Simulation summary

MACE-MPA-0 (machine-learned potential) gives TaVWSi6 in I4mm a lowest Γ-point phonon frequency excluding acoustic modes (imaginary reported as negative) of 95.94 cm^-1.
PET-OMAD-S (machine-learned potential) gives Bi3 Sb1 Se3 Te3 in Cm a lowest Γ-point phonon frequency excluding acoustic modes (imaginary reported as negative) of 33.24 cm^-1.